Compound & Symmetry & System & Method & Remark & Result \\
\hline
V3Ru & Fm-3m & (110) surface, 10.4 Å film & DFT-HSE06 & - & calculated band gap 0.00 eV \\
tetragonal intermetallic LaRuIn$_{5}$ & P4/mmm & neutral La antisite on the In site (11-fold site), supercell size: 28 atoms & DFT-r2SCAN & - & density of states within about 0.4 eV of the Fermi level 0.432 states/eV per atom \\
rhombohedral intermetallic Sc$_{3}$Rh$_{4}$Cu & R$\bar{3}$m & - & DFT-r2SCAN & - & density of states within about 0.4 eV of the Fermi level 0.402 states/eV per atom \\
MoCu4 & I4/mmm & (110) surface, 3.6 Å film & DFT (LDA) & - & density of states within about 0.2 eV of the Fermi level 0.399 states/eV per atom \\
orthorhombic strontium lead fluoride (SrPb$_{2}$F$_{6}$) & Immm & (0 0 1) facet, film thickness 18.6 Å & HLE16 & - & electron affinity 1.96 eV \\
UHg2 & P6/mmm & (11-20) surface, 12.7 Å film & DFT-PBEsol & - & work function 4.10 eV \\
IrNi3Si2 & Pmc21 & - & DFT-r2SCAN & - & density of states within about 0.4 eV of the Fermi level 0.289 states/eV per atom \\
(1 0 0)-oriented orthorhombic GaAlBAs$_{3}$ surface & Imm2 & film thickness 3.8 Å & vdW-DF3-opt2 & - & ionization potential 5.15 eV \\
hexagonal magnesium indium arsenide (MgIn$_{2}$As$_{2}$) & P6$_{3}$/mmc & (0001) facet, film thickness 8.6 Å & DFT-HSE06 & doubtful: it includes the strain energy of another functional's geometry & surface energy 0.88 J/m² \\
(1 0 0)-oriented tetragonal intermetallic CrPd$_{8}$ surface & I4/mmm & film thickness 8.2 Å & HSE03 & not the ground state & calculated band gap 0.00 eV \\
trigonal cadmium manganese bromide (CdMn$_{2}$Br$_{6}$) & P$\bar{3}$1m & 2D form, thickness of 2 layers & r²SCAN+rVV10 & - & electron affinity 3.79 eV \\
lanthanum yttrium copper silicide (LaYCu$_{2}$Si$_{2}$) & - & (11$\bar{2}$0) surface slab, thickness ≈ 8 Å, indices referred to the ordered cell, Ag substituted for the outermost Cu & DFT-r2SCAN & - & density of states within about 0.2 eV of the Fermi level 0.319 states/eV per atom \\
hexagonal manganese aluminum tin carbide (Mn$_{4}$AlSnC$_{2}$) & P$\bar{6}$m2 & (11$\bar{2}$0) facet, film thickness 7.3 Å & DFT (LDA) & not the ground state & work function 4.19 eV \\
rhombohedral titanium tungsten carbide (Ti$_{2}$W$_{2}$C$_{3}$) & R3m & Ti-site Nb (3-fold site), 1/8 substitution & DFT-PBEsol & - & substitution energy 0.23 eV \\
orthorhombic Cd$_{2}$GeSe$_{4}$ & Fmm2 & - & MACE-MPA-0+D3(BJ) (machine-learned potential) & - & volume 28.0 Å³ per atom \\
Al12GeP7As2Sb2 & P1 & far pair & DFT (LDA) & doubtful: it includes the strain energy of another functional's geometry & interaction energy of the pair (negative for attraction) -0.018 eV \\